First-principles data

compound & symmetry & method & ΔEf [eV atom⁻¹] \\
\hline
La₃Pt₂NiIn₃ & P-62m, no. 189 & PET-OMat-S (machine-learned potential) & -0.85 \\
ZrTi₅C₆ & C2/m, no. 12 & PET-MAD-S 1.6 (machine-learned potential) & -1.01 \\